Computed values

[GGA-PBEsol] C4 Ru2 V1 W1 in Pmm2: E_f = 0.01 eV per atom
[r2SCAN+SOC] In1 Zr2 in I4/mmm (remark: doubtful: it includes the strain energy of another functional's geometry): E_f = -0.29 eV per atom